Calculated properties

Within r2SCAN meta-GGA, a neutral antimony antisite on the arsenic site (Sb$_\text{As}$) in monoclinic In$_{7}$As$_{2}$Sb$_{5}$ in No. 12 (42-atom cell, chemical potentials of the pure elements) is found to have a defect formation enthalpy ΔH$_{f}$ of 0.22 eV.
A neutral native tellurium interstitial (Te$_\text{i}$) in orthorhombic Cd$_{4}$SSe$_{2}$Te in No. 38 (32-atom cell, chemical potentials of the pure elements) was studied in r2SCAN meta-GGA, where its defect formation enthalpy ΔH$_{f}$ equals 1.76 eV.
A neutral interstitial hydrogen atom (H$_\text{i}$) in rhombohedral CsRb$_{2}$Ag$_{3}$Bi$_{2}$ in No. 166 (32-atom cell, chemical potentials of the pure elements) was studied in DFT (PBEsol), where its defect formation enthalpy ΔH$_{f}$ equals 0.73 eV.
A neutral native germanium interstitial (Ge$_\text{i}$) in monoclinic Ge$_{7}$S$_{2}$Se$_{2}$Te$_{3}$ in No. 8 (56-atom cell, chemical potentials of the pure elements) was studied in DFT-LDA, where its defect formation enthalpy ΔH$_{f}$ equals 1.89 eV.
Within SevenNet-0 (machine-learned potential), a neutral Ca-on-In antisite in Ca2InBi5 in I4/mmm (32-atom cell, from the pure elements) is found to have a defect formation enthalpy ΔH$_{f}$ of -1.34 eV.
A neutral Ta vacancy (site 3 of 4) in Zr3Ta4C7 in P1 (42-atom cell, from the pure elements) was studied in PET-OMAD-S (machine-learned potential), where its defect formation enthalpy ΔH$_{f}$ equals 5.98 eV.
Within r²SCAN+rVV10, a neutral oxygen-site vacancy (V$_\text{O}$) in cubic K$_{2}$LaO$_{6}$I in No. 225 (40-atom cell, chemical potentials of the pure elements) (remark: doubtful: it includes the strain energy of another functional's geometry) is found to have a defect formation enthalpy ΔH$_{f}$ of 2.85 eV.
Within HSE06 hybrid DFT, a neutral Te-on-Hg antisite (site 2 of 3) in Cd4Hg3Te7 in Imm2 (28-atom cell, from the pure elements) (remark: doubtful: it includes the strain energy of another functional's geometry) is found to have a defect formation enthalpy ΔH$_{f}$ of 1.94 eV.
Within SevenNet-l3i5 (machine-learned potential), a neutral aluminum antisite on the rhodium site (Al$_\text{Rh}$) in orthorhombic Hf$_{2}$TiRh$_{2}$NiAl$_{3}$ in No. 38 (27-atom cell, chemical potentials of the pure elements) is found to have a defect formation enthalpy ΔH$_{f}$ of 1.17 eV.
Within DFT (PBEsol), a neutral phosphorus antisite on the aluminum site (P$_\text{Al}$) in monoclinic Ga$_{3}$Al$_{2}$P$_{3}$Sb$_{2}$ in No. 8 (30-atom cell, chemical potentials of the pure elements) is found to have a defect formation enthalpy ΔH$_{f}$ of 2.47 eV.
A neutral Se vacancy (site 5 of 8) in ZrSn4S2Se8 in P3m1 (45-atom cell, from the pure elements) was studied in r²SCAN+D3(BJ), where its defect formation enthalpy ΔH$_{f}$ equals 1.53 eV.
Within DFT (PBEsol), a neutral lanthanum-site vacancy (V$_\text{La}$) in orthorhombic LaIrIn$_{4}$ in No. 51 (24-atom cell, chemical potentials of the pure elements) is found to have a defect formation enthalpy ΔH$_{f}$ of 2.74 eV.
A neutral scandium antisite on the gallium site (Sc$_\text{Ga}$) (next to 5 Fe, 5 Ga and 2 Sc) in monoclinic ScFe$_{5}$Ga$_{7}$ in No. 8 (26-atom cell, chemical potentials of the pure elements) was studied in MACE-MPA-0 (machine-learned potential), where its defect formation enthalpy ΔH$_{f}$ equals 0.33 eV.
Within r2SCAN meta-GGA, a neutral tin antisite on the indium site (Sn$_\text{In}$) (site 3 of 4) in tetragonal In$_{9}$SnBi$_{2}$ in No. 123 (24-atom cell, chemical potentials of the pure elements) (remark: doubtful: the cells may differ in a second way, such as a distortion that only some of them made, so their differences needn't come from the stated change) is found to have a defect formation enthalpy ΔH$_{f}$ of 0.02 eV.
Within rev-vdW-DF2, a neutral sulfur-site vacancy (V$_\text{S}$) (site 2 of 4) in monoclinic TaTi$_{2}$SnS$_{8}$ in No. 12 (24-atom cell, chemical potentials of the pure elements) (remark: doubtful: it includes the strain energy of another functional's geometry) is found to have a defect formation enthalpy ΔH$_{f}$ of 2.78 eV.
Within MACE-MPA-0 (machine-learned potential), a neutral copper antisite on the aluminum site (Cu$_\text{Al}$) (site 2 of 4) in triclinic Rh$_{2}$CuAgAl$_{8}$ in No. 2 (24-atom cell, chemical potentials of the pure elements) is found to have a defect formation enthalpy ΔH$_{f}$ of -0.40 eV.
Within DFT (PBEsol), a neutral gallium antisite on the phosphorus site (Ga$_\text{P}$) (next to 2 Al and 2 Ga) in monoclinic Ga$_{3}$AlP$_{3}$As in No. 6 (32-atom cell, chemical potentials of the pure elements) is found to have a defect formation enthalpy ΔH$_{f}$ of 3.02 eV.
A neutral Sb-on-Cu antisite in YCu2Sb2S2O4 in I4/mmm (44-atom cell, from the pure elements) was studied in r²SCAN+D3(BJ)-ATM+SOC (remark: doubtful: it includes the strain energy of another functional's geometry), where its defect formation enthalpy ΔH$_{f}$ equals 1.70 eV.
A neutral As vacancy (site 1 of 4) in InGa6P3As4 in P1 (28-atom cell, from the pure elements) was studied in optB88-vdW (remark: doubtful: it includes the strain energy of another functional's geometry), where its defect formation enthalpy ΔH$_{f}$ equals 2.80 eV.
A neutral rubidium-site vacancy (V$_\text{Rb}$) in hexagonal RbSnBi in No. 186 (24-atom cell, chemical potentials of the pure elements) was studied in AM05 (remark: doubtful: it includes the strain energy of another functional's geometry), where its defect formation enthalpy ΔH$_{f}$ equals 1.39 eV.
A neutral thallium-site vacancy (V$_\text{Tl}$) in cubic LiTl$_{2}$FeF$_{6}$ in No. 225 (40-atom cell, chemical potentials of the pure elements) was studied in r2SCAN meta-GGA, where its defect formation enthalpy ΔH$_{f}$ equals 3.31 eV.
A neutral iridium-site vacancy (V$_\text{Ir}$) in tetragonal CaIr$_{4}$Si$_{2}$ in No. 136 (28-atom cell, chemical potentials of the pure elements) was studied in HSE06 hybrid DFT (remark: doubtful: it includes the strain energy of another functional's geometry), where its defect formation enthalpy ΔH$_{f}$ equals 2.34 eV.
Within r²SCAN+D3(BJ), a neutral barium-site vacancy (V$_\text{Ba}$) in double perovskite Ba$_{2}$LuBiO$_{6}$ (30-atom cell, chemical potentials of the pure elements) is found to have a defect formation enthalpy ΔH$_{f}$ of 10.15 eV.
A neutral Li interstitial in Ba3InS4Cl in I4/mcm (36-atom cell, from the pure elements) was studied in r2SCAN meta-GGA, where its defect formation enthalpy ΔH$_{f}$ equals 0.67 eV.
Neutral Ta_i in TaHfS2Te2 in No. 156 (24-atom simulation cell, with respect to the elemental phases) was studied in r²SCAN+rVV10 (remark: doubtful: it includes the strain energy of another functional's geometry), where its defect formation enthalpy ΔH$_{f}$ equals 0.46 eV.
A neutral native strontium interstitial (Sr$_\text{i}$) in trigonal SrRuAlO$_{6}$ in No. 149 (27-atom cell, chemical potentials of the pure elements) was studied in mBEEF (remark: doubtful: it includes the strain energy of another functional's geometry), where its defect formation enthalpy ΔH$_{f}$ equals -4.91 eV.
Within DFT-LDA, a neutral bismuth-site vacancy (V$_\text{Bi}$) in rhombohedral Li$_{4}$SrBi$_{2}$ in No. 166 (49-atom cell, chemical potentials of the pure elements) (remark: doubtful: it includes the strain energy of another functional's geometry) is found to have a defect formation enthalpy ΔH$_{f}$ of 3.17 eV.
A neutral antimony-site vacancy (V$_\text{Sb}$) (site 2 of 4) in monoclinic InGa$_{4}$AlSb$_{6}$ in No. 8 (36-atom cell, chemical potentials of the pure elements) was studied in r²SCAN+D4+SOC (remark: doubtful: it includes the strain energy of another functional's geometry), where its defect formation enthalpy ΔH$_{f}$ equals 3.50 eV.
Within BEEF-vdW, a neutral native cadmium interstitial (Cd$_\text{i}$) in monoclinic Cs$_{2}$CaCd$_{2}$Te$_{4}$ in No. 12 (36-atom cell, chemical potentials of the pure elements) (remark: doubtful: it includes the strain energy of another functional's geometry) is found to have a defect formation enthalpy ΔH$_{f}$ of 1.35 eV.
A neutral indium antisite on the zirconium site (In$_\text{Zr}$) in orthorhombic ZrInSb$_{2}$ in No. 38 (24-atom cell, chemical potentials of the pure elements) was studied in PET-OMat-S (machine-learned potential), where its defect formation enthalpy ΔH$_{f}$ equals 2.00 eV.
Within r2SCAN meta-GGA, a neutral Si vacancy in a sheet of SiS (48-atom cell, Si-rich) is found to have a defect formation enthalpy ΔH$_{f}$ of 1.92 eV.
Within LAK, a neutral silicon-site vacancy (V$_\text{Si}$) (next to 4 Si) in trigonal Si$_{3}$C in No. 164 (Si-rich environment, 32 atoms per supercell) (remark: doubtful: it includes the strain energy of another functional's geometry) is found to have a defect formation enthalpy ΔH$_{f}$ of 0.89 eV.